According to r2SCAN+U+rVV10, NaCu$_{2}$MnBr$_{6}$ in C2/c has a magnetic moment of 0.40 μB/atom.
At the r2SCAN level, TiCrP in Pnma shows a magnetic moment of 0.00 μB/atom.
According to r2SCAN+U+rVV10, γ-FeO(OH) in Cmc21 has a magnetic moment of 0.00 μB/atom.
According to r2SCAN+U, Pu$_{7}$SbBr$_{12}$ in R-3 has a magnetic moment of 2.05 μB/atom.
At the r2SCAN level, Hf$_{4}$Fe$_{3}$Ir in Pmmm shows a magnetic moment of 0.00 μB/atom.
At the r2SCAN+rVV10 level, KFeAs in P4/nmm shows a magnetic moment of 0.00 μB/atom.
At the r2SCAN level, Sr$_{4}$Cu$_{3}$Mn$_{2}$O$_{4}$S$_{4}$ in Ibam shows a magnetic moment of 0.00 μB/atom.
At the r2SCAN level, Ti$_{5}$NiGa$_{4}$ in P4/mmm shows a magnetic moment of 0.14 μB/atom.
At the r2SCAN level, Y$_{2}$Mn$_{2}$C$_{3}$ in C2/m shows a magnetic moment of 0.00 μB/atom.
At the r2SCAN level, V$_{5}$NiIr$_{4}$ in P4/mmm shows a magnetic moment of 0.39 μB/atom.
According to r2SCAN, Sc$_{6}$Fe$_{2}$Co in Immm has a magnetic moment of 0.38 μB/atom.
According to r2SCAN, La$_{2}$Zn$_{3}$Si in Fmmm has a magnetic moment of 0.13 μB/atom.
At the r2SCAN level, Y$_{3}$ZrZn$_{2}$ in P4/mmm shows a magnetic moment of 0.00 μB/atom.
According to r2SCAN+U, Ag2NiSnF8 in P2/m has a magnetic moment of 0.00 μB/atom.
According to r2SCAN, Na4CuPd3O8 in C2/m has a magnetic moment of 0.00 μB/atom.
At the r2SCAN level, Mg2TcGa3 intermetallic in #166 shows a magnetic moment of 0.05 μB/atom.